DFT-PBEsol predicts that a perovskite cell of 8 BaZrO3 units with co-substitution of 1 Zr by Zn and 2 Ba by La (most stable configuration found, fully relaxed cell, P1 symmetry) (remark: not checked against measurements) has a min. optical phonon freq. at Γ (40 atoms/cell, no NAC) of 53 1/cm and a frequency of the highest zone-center optical mode (40 atoms per cell, no LO/TO splitting) of 770 1/cm.